Computed values

DFT-PBEsol run on AgP₂VS₆, magnesium dopant on a phosphorus site in a sheet, sublattice concentration 1/4 (remark: not the ground state; doubtful) finished: E_vac − E_VBM = 5.7 eV
DFT-PBEsol run on monoclinic HgGa₄Sb₄Se (Cm, No. 8), sulfur dopant on an antimony site (site 4 of 4), sublattice concentration 1/12 (remark: doubtful) finished: substitution energy = 0.0 eV
r2SCAN+rVV10 run on cubic CsRb₂CrF₆ (Fm3̄m, No. 225) (remark: doubtful: the cell and its end members may not have kept one structure) finished: formation energy referenced to the Fm3̄m phases of Rb₃CrF₆ and Cs₃CrF₆ = 55.90 meV atom⁻¹
DFT-PBEsol run on rhombohedral Zn₄SSe₂Te (R3m, No. 160), (112̄0) surface plane, 10.0 Å thin film finished: E_vac − E_VBM = 5.4 eV